DFT results

orthorhombic AgCeSrSe₂S (#63) | r²SCAN+rVV10 | a-axis hole mass mh,a 36 m0
tetragonal Hf₃Sr₄O₁₀ (#139) | r2SCAN meta-GGA | valence-band hole effective mass within the ab plane 3.0 m0 | effective mass of holes in the c direction 1.8 m0
monoclinic PbLiRbBr₄ (#11) | r²SCAN+rVV10 | b-axis hole effective mass 1.4 m0 | hole effective mass at 16° from the a* axis 2.1 m0 | hole mass 16° off the c-axis 4.7 m0
orthorhombic TlSiF₅ (#44) | r2SCAN meta-GGA | effective mass of holes in the c direction 0.97 m0 | a-axis hole mass mh,a 6.0 m0 | b-axis hole effective mass 13 m0
Sr(SH)I (P63mc) | r²SCAN+rVV10 | valence-band hole effective mass within the ab plane 4.5 m0 | effective mass of holes in the c direction 1.4 m0
NiTiTeO6 (P-31c) | r²SCAN+U | valence-band hole effective mass within the ab plane 6.3 m0 | effective mass of holes in the c direction 1.9 m0
hexagonal VSr₃N₃ (#176) | r2SCAN meta-GGA | valence-band hole effective mass within the ab plane 48 m0 | effective mass of holes in the c direction 0.90 m0
tetragonal Cs₃HF₂ (#139) | r²SCAN+rVV10 | valence-band hole effective mass within the ab plane 0.63 m0